Crystal; Symmetry; Case; Method; Remark; Result
antipolar Pbca phase of HfO2 with 6.25% of the cations replaced by Y, another 3.12% by Ce and 1.56% of the O atoms removed for charge compensation; -; zero external stress, random alloy modelled by one Hf29Y2CeO63 SQS; r2SCAN+rVV10; -; "effective coordination number of Y 6.9; mean bond length of Y 2.273 Å; effective coordination number of Hf 6.7; mean bond length of Hf 2.132 Å; effective coordination number of Ce 6.5; mean bond length of Ce 2.275 Å"
In-Ga-Zn oxide (amorphous, 3:2:1 metal atomic ratio); -; "O atom (bonded to 4 In; 3.91 Å from the defect) at an O vacancy (charge 0; the missing O was bonded to 2 In and 2 Ga; nearest metals In at 2.1 Å, In at 2.1 Å, Ga at 2.1 Å, Ga at 2.4 Å and In at 3.5 Å)"; r²SCAN; "such values missed their lab check; a learned potential made the glass"; "quadrupole coupling C_Q of ¹⁷O 1.98 MHz; field-gradient asymmetry η 0.61"
hydroxylated monoclinic HfO2(-111), with 2.3 terminal OH and 2.3 bridging OH per nm²; -; "band of the antisymmetric Mo-C stretch of C bonded to Mo and O (mixed with the skeletal bend at Mo bonded to five C and O; skeletal bend at C bonded to Mo and O; the lower in wavenumber of 2 such; one mode per cell) at the reacting site after the step Mo(CO)6 → Mo(CO)5* + CO, 1.3 nm² cell"; GGA-PBEsol; the product may have lower forms; mean length of the stretching bonds 2.044 Å
an antiparallel bilayer of H-MoTe2 sliding from AbA BaB to AbA CbC stacking; -; sites lettered from the bottom, anions in capitals; rev-vdW-DF2; "not checked against measurements; sensitive to the choice of valence shells"; "interlayer binding energy (in AbA BaB stacking) 23.90 meV/Å²; sliding barrier (out of AbA BaB stacking) 47.61 meV per unit cell; sliding barrier per area (out of AbA BaB stacking) 4.429 meV/Å²; sliding barrier (out of AbA CbC stacking) 3.10 meV per unit cell; peak interlayer shear stress (out of AbA BaB stacking) 818 MPa"
O vacancy near the SiO2/Si0.75Ge0.25(110) interface, with Si0.75Ge0.25 strained to Si; -; 0.6 Å from interface 2 on the amorphous SiO2 side, site bound to 2 Si, Fermi energy at the Si0.75Ge0.25 valence band edge, chemical potential from molecular O2; r²SCAN; "one site in one model; not converged with the cell's size; not checked against measurements"; formation energy (charge +2) 7.82 eV
gaseous Ir(acac)(C4H6)⁻; -; anion of: (acetylacetonato)(butadiene)iridium; ωB97M-V//ωB97X-D3(BJ); -; ground-state spin multiplicity 2
reaction Ni(cyclo[C(CHCH3)CHCHCHCH])(EtCp)* → Ni(EtCp)* + cyclo[C(CHCH3)CHCHCHCH]* on Ni/Si-terminated NiSi(111); -; -; RPBE//rev-vdW-DF2; this method puts whole depositions too far uphill; reaction energy (each species adsorbed separately) -1.63 eV
clean (111)B surface of InAs with 2×2 reconstruction; -; reaction H2S(g) → SH* + H* (dissociative adsorption) at two atoms of one trimer (bare As and bare As), 1.92 nm² supercell; r2SCAN+rVV10; this method missed its lab check on barriers; "activation barrier (from the adsorbed state) 1.60 eV; transition-state energy (relative to the separated reactants) 1.36 eV; overall barrier (largest rise from any state to a later one) 1.60 eV"
encounter complex in the gas-phase addition reaction of MoO2I2 with NH3 yielding Mo(NH2O)(OH)I2; -; singlet state; ωB97M-V//ωB97X-D3(BJ); not checked against measurements; enthalpy at 298 K relative to the separated reactants -62.6 kJ/mol
aqueous cleavage of the Si-Si bond of SiH2(OH)-SiH2BH3⁻ (a cluster model of boron-doped silicon) by OH⁻; -; plus 3 explicit H2O, etchant conc. 1 M, proceeding associatively on a path other than the lowest found; ωB97M-V/SMD//B3LYP-D4; "this method missed its lab check; continuum solvation is poor at so high a charge"; Gibbs energy barrier at 25 °C (largest rise from the reactants or any minimum reached first) 92.8 kJ/mol
polar orthorhombic (Pca21) Hf0.5Zr0.5O2 with Y on 12.5% of the cation sites and compensating vacancies on 3.12% of the O sites; -; (001) film at -2% biaxial strain, one quasi-random Hf14Zr14Y4O62 cell, single domain, axis 1 the long one and 3 along the polarization as counted from fluorite; GGA-PBEsol; not checked against measurements; "elastic constant C44 69 GPa; elastic constant C55 68 GPa; elastic constant C66 102 GPa"
In-Ga-Zn oxide (amorphous, 1:3:2 metal atomic ratio); -; O atom (bonded to 2 Ga and 1 Zn at 1.84 to 1.99 Å), pristine, quenched model 7; HSE06 on r2SCAN geometries; "such values missed their lab check; a learned potential made the glass"; quadrupole coupling C_Q of ¹⁷O 5.68 MHz
free-standing (-101) slab of monoclinic (P21/c) ZrO2 with 8 cation layers; -; 3 O replaced by 2 F apiece on each surface per 35 Å² cell; r2SCAN+rVV10; "the same calculation in HSE06 missed its lab check; the k-mesh can miss a band edge"; ionisation energy (from the bulk band edge, mean of both faces) 8.38 eV
bare RuAl(110); -; "Br atom (in BrSi; bonded to Si) of reacted SiBr4 (split into BrSi (on Ru), 2 × Br (on Al and Ru) and Br (on Ru)), coverage 1.00 per nm²"; RPBE ΔSCF on r2SCAN+rVV10 geometries; "its lab check passed, but had no case like this; other products may be lower"; core-level Br 3d5/2 binding energy (from the Fermi level, calibrated to one measured line) 69.36 eV
amorphous SiO2 film surface with an areal OH density of 4.1/nm²; -; "reaction O-[C3H9Si]* + Mo(NtBu)2(NMe2)2 → O-Mo(NtBu)2(NMe2)* + [C3H9Si]NMe2 (Mo(NtBu)2(NMe2)2 = bis(tert-butylimido)bis(dimethylamido)molybdenum) at a full inhibitor layer of (dimethylamino)trimethylsilane (bound by SiMe3(NMe2) + H* → SiC3H9* + C2H7N; 2.8 per nm²), 1.45 nm² slab cell, gas phase at 10 Pa"; transition-state theory on optB88-vdW//r2SCAN+rVV10; "not checked against measurements; from a constrained structure, not a true saddle; one patch of a glass that a learned potential made; the slab has a lower form; with estimated vibrations"; "log10 of the net rate per site in s⁻¹, ignoring competing reactions (150 °C) -26.8; log10 of the net rate per site in s⁻¹, ignoring competing reactions (250 °C) -23.2; log10 of the net rate per site in s⁻¹, ignoring competing reactions (350 °C) -20.8"
Al(Me-amd)(CH3) adsorbed on Ru(10-15); -; Me-amd: N,N'-dimethylacetamidinate; rev-vdW-DF2; "this method missed its lab check; some starts fell apart, so it may be short-lived"; formation energy (against Al(s), CH4(g), NH3(g) and H2(g)) 0.60 eV
Hf(OtBu)4 adsorbed on bare TiN(100); -; non-dissociative adsorption, θ = 0.56 nm⁻²; vdW-DF2; -; shortest bond from adsorbate Hf to surface N 2.03 Å
H-covered Si(001)-2×1; -; "band of the Si-H stretch of SiH bonded to two Si (one mode per cell) at the reacting site after the step H* + H* → H2(g) (with both atoms from the first of two neighbouring top atoms that aren't dimerised (SiH-H and SiH-H); each site atom also has an outer H), 2.4 nm² cell"; GGA-PBEsol; the product may have lower forms; mean length of the stretching bonds 1.508 Å
sodium interstitial in amorphous ZrSiO4; -; +1 charge state, average over supercells; HSE06 on r2SCAN geometries; "not checked against measurements; a learned potential made the glass"; barrier to migrate 10 Å from its lowest site 1.62 eV
aq. H2O2 oxidation of Ge(SiH3)F2-SiH3 (Ge-Si bond, SiGe cluster model); -; 3 additional explicit water molecules, 1 M etchant, stepwise oxidation; ωB97M-V/C-PCM//B3LYP-D4; this method missed its lab check; "Gibbs energy of the reactant complex relative to the separated reactants (25 °C) 20.1 kJ/mol; Gibbs energy of the first transition state relative to the separated reactants (Si-O forms, Ge-Si breaks and H transfer, 25 °C) 60.2 kJ/mol; Gibbs energy of the intermediate relative to the separated reactants (with the bond broken and nothing in its place, 25 °C) 36.4 kJ/mol; Gibbs energy of the second transition state relative to the separated reactants (Ge-O forms, O-O breaks and H transfer, 25 °C) 80.1 kJ/mol"
interstitial fluorine in a monoclinic ZrO2(010) stack between TiN(001) electrodes; -; 1.9 angstrom from the electrode's outer atomic plane at interface no. 1, 9.2×10¹³ per square centimetre; LAK; "one site in one model; the defect moves or rebonds away from this site; not checked against measurements"; formation energy at the electrode's Fermi level (against F2 molecules) -5.22 eV
beta-Ga2O3; C2/m; N on O's site next to a vacancy of O, charge 0, spin 1/2, on the O site with 3 Ga at a mean 1.91 Å and the O site with 4 Ga at a mean 2.01 Å, about Cs symmetry, nucleus: O with 3 Ga at 1.83 to 1.94 Å, 4.3 Å from the atom with the most spin; HSE; this charge is never the stable one; "principal ¹⁷O hyperfine value (smallest in size) -8.29 MHz; principal ¹⁷O hyperfine value (middle in size) -8.32 MHz; principal ¹⁷O hyperfine value (largest in size) -9.73 MHz; core-polarization part of the isotropic ¹⁷O hyperfine coupling 0.16 MHz"
an isolated pair of neutral B and N atoms; -; lowest electronic state found, spin-unrestricted; scalar-relativistic r2SCAN; -; "expectation value of S² (0.25 Å apart) 0.00; expectation value of S² (0.3 Å apart) 0.00; expectation value of S² (0.35 Å apart) 0.00; expectation value of S² (0.4 Å apart) 0.00; expectation value of S² (0.45 Å apart) 0.00; expectation value of S² (0.5 Å apart) 0.00"
thermal ALD of TiSi2 on Si-terminated C54-TiSi2(111) from Ti(N(CH3)2)2Cl2, then SiHCl3, then H2; -; doses: 10 Pa for 2 s then 100 Pa for 10 s then 100 Pa for 10 s, with 5 s purges; a mean-field microkinetic model on rev-vdW-DF2 (worse than guessing on published processes); "this model missed its lab check; growth from the precursor alone may be false; the model has no sink for the precursor's carbon, so any that stays limits growth; saturation is unsure, as dense layers rebuild the surface; etching, with solid C favoured; that may be false, as this functional puts deposition too far uphill; the amount may depend on the film's assumed reach; the precursor alone deposits more if its residues can form a compound"; "net Si growth per cycle (300 °C) -10 atoms/nm²; net Ti growth per cycle (300 °C) -5.0 atoms/nm²; net Si growth per cycle (400 °C) -10 atoms/nm²; net Ti growth per cycle (400 °C) -5.0 atoms/nm²"
gas-phase dissociation ZnMe(hfac) → Zn(hfac) + CH3; -; hfac: hexafluoroacetylacetonato; PBE0-D3(BJ)//ωB97X-D3(BJ); not checked against measurements; bond dissociation energy at 0 K 3.07 eV
melt-quenched amorphous InGaZnO4 (quench rate 270 K/ps); -; "O atom (bonded to 1 In and 2 Ga; to 2 In and 1 Ga without the defect; 3.05 Å from the defect) at interstitial H (charge -1; as H on metal; nearest metals In at 1.8 Å, Zn at 2.1 Å, In at 2.8 Å, Ga at 3.1 Å and Zn at 3.3 Å)"; HSE06 on r2SCAN geometries; "such values missed their lab check; a learned potential made the glass; usually not the lowest form at this charge; includes a lasting rearrangement of the glass"; quadrupole coupling C_Q of ¹⁷O 5.24 MHz
dissociation of adsorbed Ir(CH2CHCH2) into adsorbed Ir(CH2CHCH) and H on Ir(211); -; -; r2SCAN+rVV10//rev-vdW-DF2; this method puts whole depositions too far uphill; reaction energy (each species adsorbed separately) -0.41 eV
gas-phase reaction NbCl5 + NH3 → NbCl4(NH2) + HCl; -; -; transition-state theory on r2SCAN-D4//PBE0-D3(BJ); "not checked against measurements; the barrier from the reactants' complex may be much higher"; "log10 of the rate per molecule in s⁻¹ under 100 Pa of the co-reactant (200 °C) -0.4; log10 of the rate per molecule in s⁻¹ under 100 Pa of the co-reactant (300 °C) 0.2; log10 of the rate per molecule in s⁻¹ under 100 Pa of the co-reactant (400 °C) 0.6"
gas-phase dissociation GeMe(NH2)2⁻ → Ge(NH2)2 + CH3⁻; -; -; ωB97M-V//ωB97X-D3(BJ); not checked against measurements; dissociation energy at 0 K 2.32 eV
perovskite compound AgTaO3; -; space group R-3c, zero stress, pseudocubic axes with a ≤ b ≤ c; PBEsol on r2SCAN+rVV10 geometries; not checked against measurements; "mean Born effective charge of Ag along a 1.43 e; mean Born effective charge of Ag along b 1.43 e; mean Born effective charge of Ag along c 1.44 e; mean Born effective charge of Ta along a 8.81 e; mean Born effective charge of Ta along b 8.81 e; mean Born effective charge of Ta along c 8.83 e"
dissociative attachment process e + AlF(NH2) → F⁻ + Al(NH2) in the gas phase; -; -; PBE0-D3(BJ)//ωB97X-D3(BJ); not checked against measurements; thermochemical threshold energy at 0 K 1.67 eV
O2 on Se's site in free-standing monolayer PdSe2 (pentagonal); -; -; dielectric-dependent range-separated hybrid r2SCAN; a charge is only barely stable; "most stable charge with Fermi level in mid gap 0.00 e; highest stable charge 1 e; lowest stable charge -1 e"